1. Li2AgSn in F-43m: DFT (PBEsol) density of states within about 0.2 eV of the Fermi energy 0.259 states/eV per atom, average v_F 10.35 10⁵ m/s, orientationally averaged unscreened plasma frequency 6.584 eV, directionally averaged resistivity–mean free path product 11.94 10⁻¹⁶ Ω m²
2. TaNb in Cmme, on the lattice of TaW: DFT (r2SCAN) density of states within about 0.2 eV of the Fermi energy 1.287 states/eV per atom, average v_F 4.821 10⁵ m/s, orientationally averaged unscreened plasma frequency 8.669 eV, directionally averaged resistivity–mean free path product 4.406 10⁻¹⁶ Ω m²